Task: estimate the r2SCAN meta-GGA result for an interstitial O₂ in amorphous InGaZnO_x (In:Ga:Zn = 3:1:2) (charge -2, as a peroxide ion, with O bonded to Ga at 2.02 Å, In at 2.37 Å, and O bonded to In at 2.18 Å, In at 2.21 Å) (remark: a learned potential made the glass).
Answer: internuclear separation of the bonded O–O pair 1.478 Å, harmonic wavenumber of the highest localised defect vibration (host immobilised) 898 cm-1 and average partial charge of that oxygen from Bader analysis -0.71 e

Q: What does r2SCAN meta-GGA give for F on C's site next to a vacancy of Si in 4H-SiC in P63mc (4H polytype, charge -1, on the Si site with 4 C at 1.88 to 1.89 Å and the C site with 4 Si at 1.88 to 1.90 Å) (remark: such values missed their lab check; the frozen core may make Si's shifts 10 to 20% too large)?
A: The ΔE_B(Si 2p) relative to the perfect crystal (initial state, mean of 2 atoms 2.4 Å from the defect centre) is 0.99 eV, the Si 2p initial-state CLS (binding-energy scale, perfect-crystal reference) of one atom at a distance of 2.7 Å from the defect centre is 0.77 eV, the ΔE_B(Si 2p) relative to the perfect crystal (initial state, mean of 2 atoms 3.2 Å from the defect centre) is -0.88 eV, the Si 2p initial-state CLS (binding-energy scale, perfect-crystal reference) of one atom at a distance of 3.3 Å from the defect centre is -0.91 eV, the Si 2p initial-state CLS (binding-energy scale, perfect-crystal reference) of one atom at a distance of 3.9 Å from the defect centre is -0.91 eV and the ΔE_B(Si 2p) relative to the perfect crystal (initial state, mean of 2 atoms 4.0 Å from the defect centre) is -0.99 eV.